Computed values

With HISS, we obtain for a (001) slab of Mg-Pt compound Mg₅Pt₂ [C2/c] (7.5 Å slab) a work function of 3.9 eV. Calculations on a (101) slab of Hf₂WSi₂ (hafnium tungsten silicide) [P4/mbm] (13.0 Å slab) with r2SCAN+rVV10+SOC yield a work function of 3.9 eV. Calculations on a (101) slab of Hf-Fe-Cu compound Hf₅Fe₄Cu [P4/mmm] (9.1 Å slab) with HSE06 yield a work function of 3.8 eV. With r2SCAN, we obtain for a slab cut parallel to the (100) plane of RbO₂ (rubidium oxide) (around 10 angstroms thick, outermost rubidium swapped out for cesium) a work function of 3.7 eV. With SOGGA, we obtain for a (100) slab of Hf-Pt-Pd-Cu compound HfPtPdCu [I4̄m2] (9.9 Å slab) a work function of 4.5 eV. Calculations on a (111) slab of Co-Ni compound Co₃Ni [Pm3̄m] (4.0 Å slab) with rev-vdW-DF2 yield a work function of 5.3 eV. Calculations on the Cs₂NbBr₂I₄ (110) surface [C2/m] (13.6 Å slab) with r2SCAN yield a work function of 3.8 eV. With r2SCAN, we obtain for the (110) surface of ScIrCoGa [F-43m] (10.7 Å film) (remark: doubtful) a work function of 4.2 eV.